Computed values

Calculations on a neutral Li interstitial in Sr2SiS4 [Ama2] (28-atom cell) with MS-PBEl yield a total magnetic moment per cell of 1 μB and a highest spin magnetic moment among all atomic sites of 0.067 μB.
Calculations on the Se(S) defect (site 5 of 6) in Cd2ZnS3 [Cm, No. 8] (substituted fraction x = 1/18) with r²SCAN+D3(BJ) yield a calculated widest band gap in the vicinity of the Fermi level of 1.813 eV and a calculated energy gap between occupied and unoccupied states of 1.813 eV.
Calculations on the (001) facet of CaTiF6 [Fm-3m, No. 225] (8.2 Å slab) with r2SCAN yield a calculated E_gap of 5.36 eV.
Calculations on the (11-20) facet of NiPtO3 [R-3, No. 148] (7.7 Å slab) with r²SCAN+rVV10 (remark: not the ground state; doubtful: it includes the strain energy of another functional's geometry) yield a surface energy per unit area of 2.17 J m⁻².